DFT results

SrCoOS (No. 186) by HSE06 hybrid DFT => calculated direct band gap 3.46 eV
Ga2SiS (I-42d) by HSE06 hybrid DFT => calculated direct band gap 2.18 eV, bandgap calculated with spin–orbit coupling (SOC) 2.07 eV, mass density 3.82 g/cm³, E_compound − E_competing phases 60 meV per atom
Sr2MgTeO6 (C2/m) by r2SCANh => calculated direct band gap 4.59 eV, bandgap calculated with spin–orbit coupling (SOC) 4.60 eV, mass density 5.70 g/cm³, E_compound − E_competing phases -67 meV per atom
gahnite (zinc aluminate) by HSE06 hybrid DFT => calculated direct band gap 5.99 eV, mass density 4.62 g/cm³, E_compound − E_competing phases -70 meV per atom [observed: density 4.58 g/cm³ (spinel, specific gravity)]
Ca2Nb3O8 (No. 12) by HSE06 hybrid DFT => calculated direct band gap 1.37 eV, bandgap calculated with spin–orbit coupling (SOC) 1.10 eV
Ca2Ga2Se5 (P-3m1) by HSE06 hybrid DFT => calculated direct band gap 0.88 eV, bandgap calculated with spin–orbit coupling (SOC) 0.73 eV
Ho2HgO4 (C2/m) by HSE06 hybrid DFT (remark: 4f levels left out) => calculated direct band gap 3.77 eV, bandgap calculated with spin–orbit coupling (SOC) 3.68 eV
Na2ZrTe3 (No. 12) by HSE06 hybrid DFT => calculated direct band gap 1.51 eV, bandgap calculated with spin–orbit coupling (SOC) 1.00 eV